Computed values

Crystal; Space group; Method; Average volume per atom [Å³/atom]
Hg2S3SeZn2; Cm, No. 8; HSE; 23.6